{"formula": "In2Ga2SbAs2P", "sg": "Pmm2", "case": "on the lattice of In2Al2SbAs2P", "xc": "DFT-PBE", "⟨d_NN⟩ [Å]": 2.536, "mean distance d_avg of the 4 nearest atoms from the Ga site [Å]": 2.542}
{"formula": "alpha-lithium aluminum oxide", "sg": "R-3m", "case": "biaxially strained by +2% in the (0001) plane, cell otherwise fixed", "xc": "rigid-ion Morse (force field)", "strain energy E_s [meV/atom]": 10.75, "average in-plane stress (tensile positive) [GPa]": 10.34}